We ran r2SCAN on Ca8CuSn2 in C2/m and found that its density of states at the Fermi level with spin-orbit coupling is 0.48 per eV per atom.

We ran r2SCAN on orthorhombic AlAuPd14 in Amm2 and found that its density of states at the Fermi level with spin-orbit coupling is 1.22 per eV per atom.

We ran r2SCAN on orthorhombic MoTa3 in Pmma and found that its density of states at the Fermi level with spin-orbit coupling is 0.88 per eV per atom.

When hexagonal Zn4PdHf in P6/mmm is calculated with r2SCAN, the density of states at the Fermi level with spin-orbit coupling is 0.26 per eV per atom.

When AgPt2S4 in Fd-3m is calculated with r2SCAN, the density of states at the Fermi level with spin-orbit coupling is 0.66 per eV per atom.

When rhombohedral ScY3Sr3Te8 in R-3m is calculated with r2SCAN+rVV10, the density of states at the Fermi level with spin-orbit coupling is 0.35 per eV per atom.

When cubic AuBa2 in Fm-3m is calculated with r2SCAN, the density of states at the Fermi level with spin-orbit coupling is 1.40 per eV per atom.

When monoclinic ScYI4 in P2/m is calculated with r2SCAN+rVV10, the density of states at the Fermi level with spin-orbit coupling is 0.52 per eV per atom.

When cubic AuRhMgSc in F-43m is calculated with r2SCAN, the density of states at the Fermi level with spin-orbit coupling is 0.60 per eV per atom.

We ran r2SCAN on PtAgZn2 in P4/mmm and found that its density of states at the Fermi level with spin-orbit coupling is 0.21 per eV per atom.

When tetragonal Zn8Ir4Mg in I4/mmm is calculated with r2SCAN, the density of states at the Fermi level with spin-orbit coupling is 0.32 per eV per atom and the cohesive energy with SOC is 3.26 eV/atom.

When tetragonal SnPt5Mg in P4/mmm is calculated with r2SCAN, the density of states at the Fermi level with spin-orbit coupling is 0.63 per eV per atom.